Calculated properties

formula & symmetry & theory & remark & result \\
\hline
MgCu$_{2}$SiS$_{2}$TeSe & P1, No. 1 & PET-OMAD-S (machine-learned potential) & - & isotropic shear modulus μ (Hill approximation) 23.77 GPa; Young's modulus E in the Hill approximation 63.80 GPa; frequency of the highest optical mode at Γ in the computed cell 467.7 1/cm; mixing enthalpy with respect to C2 MgCu$_{2}$SiS$_{2}$Se$_{2}$ and C2 MgCu$_{2}$SiS$_{2}$Te$_{2}$ 5.592 meV per atom; Poisson's ratio ν$_{H}$ in the Hill approximation 0.342; polycrystalline P-wave velocity 4.719 km s⁻¹ \\
palladium sulfide PdS & P4$_{2}$/mmc, No. 131 & PBEsol & - & isotropic shear modulus μ (Hill approximation) 20.20 GPa; Young's modulus E in the Hill approximation 57.27 GPa; elastic tensor component C$_{11}$ 156.4 GPa; elastic tensor component C$_{12}$ 56.73 GPa; elastic tensor component C$_{13}$ 113.7 GPa; elastic tensor component C$_{33}$ 249.4 GPa \\
CsVTe2 & C2/c & PET-OMat-S (machine-learned potential) & - & isotropic shear modulus μ (Hill approximation) 4.17 GPa; Young's modulus E in the Hill approximation 10.76 GPa; Poisson's ratio ν$_{H}$ in the Hill approximation 0.290; polycrystalline P-wave velocity 1.799 km s⁻¹; polycrystalline shear wave velocity 0.979 km s⁻¹; θ$_{D}$^el 93.63 K \\
cobalt zinc telluride CoZn$_{3}$Te$_{4}$ & P$\bar{4}$2m, No. 111 & PBEsol & - & isotropic shear modulus μ (Hill approximation) 23.12 GPa; Young's modulus E in the Hill approximation 60.36 GPa; elastic tensor component C$_{11}$ 72.75 GPa; elastic tensor component C$_{12}$ 42.73 GPa; elastic tensor component C$_{13}$ 41.33 GPa; elastic tensor component C$_{33}$ 69.69 GPa \\
magnesium aluminum titanium oxide MgAl$_{2}$TiO$_{6}$ & R3, No. 146 & MACE-MPA-0 (machine-learned potential) & - & isotropic shear modulus μ (Hill approximation) 100.2 GPa; Young's modulus E in the Hill approximation 255.3 GPa; elastic tensor component C$_{11}$ 363.0 GPa; elastic tensor component C$_{12}$ 153.0 GPa; elastic tensor component C$_{13}$ 92.69 GPa; elastic tensor component C$_{33}$ 313.1 GPa \\
PbGe$_{8}$Si$_{3}$ & P3m1, No. 156 & HSE06 & - & isotropic shear modulus μ (Hill approximation) 49.66 GPa; Young's modulus E in the Hill approximation 120.6 GPa; elastic tensor component C$_{11}$ 140.9 GPa; elastic tensor component C$_{12}$ 39.60 GPa; elastic tensor component C$_{13}$ 26.45 GPa; elastic tensor component C$_{33}$ 166.7 GPa \\
ordered Ag$_{2}$Si$_{0.5}$Ge$_{0.5}$SeS$_{2}$ & Cm, No. 8 & SevenNet-l3i5 (machine-learned potential) & - & isotropic shear modulus μ (Hill approximation) 11.98 GPa; Young's modulus E in the Hill approximation 33.17 GPa; frequency of the highest optical mode at Γ in the computed cell 514.9 1/cm; mixing enthalpy with respect to Cm Ag$_{4}$SiGeSe$_{6}$ and Cm Ag$_{4}$SiGeS$_{6}$ -8.423 meV per atom; Poisson's ratio ν$_{H}$ in the Hill approximation 0.384; polycrystalline P-wave velocity 3.666 km s⁻¹ \\
PbSi$_{4}$C$_{5}$ & I$\bar{4}$, No. 82 & PET-OMAD-S (machine-learned potential) & - & isotropic shear modulus μ (Hill approximation) 139.5 GPa; Young's modulus E in the Hill approximation 335.4 GPa; elastic tensor component C$_{11}$ 339.7 GPa; elastic tensor component C$_{12}$ 98.28 GPa; elastic tensor component C$_{13}$ 124.0 GPa; elastic tensor component C$_{33}$ 315.8 GPa \\
copper titanium selenide Cu$_{4}$TiSe$_{4}$ & I$\bar{4}$2m, No. 121 & PET-OMat-S (machine-learned potential) & - & isotropic shear modulus μ (Hill approximation) 23.29 GPa; Young's modulus E in the Hill approximation 61.74 GPa; elastic tensor component C$_{11}$ 85.91 GPa; elastic tensor component C$_{12}$ 40.25 GPa; elastic tensor component C$_{13}$ 48.45 GPa; elastic tensor component C$_{33}$ 85.15 GPa \\
ScPO$_{4}$ & Cmmm, No. 65 & MACE-MPA-0 (machine-learned potential) & - & isotropic shear modulus μ (Hill approximation) 123.9 GPa; Young's modulus E in the Hill approximation 310.0 GPa; Poisson's ratio ν$_{H}$ in the Hill approximation 0.251; polycrystalline P-wave velocity 9.669 km s⁻¹; polycrystalline shear wave velocity 5.576 km s⁻¹; θ$_{D}$^el 863.7 K \\
LaRhH6 & R-3m & PET-OMAD-S (machine-learned potential) & doubtful: it relaxed to a cell whose proportions differ from the given one's by over 8% & isotropic shear modulus μ (Hill approximation) 44.15 GPa; Young's modulus E in the Hill approximation 119.5 GPa; elastic tensor component C$_{11}$ 196.1 GPa; elastic tensor component C$_{12}$ 105.1 GPa; elastic tensor component C$_{13}$ 96.45 GPa; elastic tensor component C$_{33}$ 232.3 GPa \\
ordered MgSn$_{0.75}$Ge$_{0.25}$As$_{2}$ & P1, No. 1 & PET-OMAD-S (machine-learned potential) & - & isotropic shear modulus μ (Hill approximation) 20.91 GPa; Young's modulus E in the Hill approximation 54.95 GPa; Poisson's ratio ν$_{H}$ in the Hill approximation 0.314; polycrystalline P-wave velocity 4.209 km s⁻¹; polycrystalline shear wave velocity 2.193 km s⁻¹; θ$_{D}$^el 244.0 K \\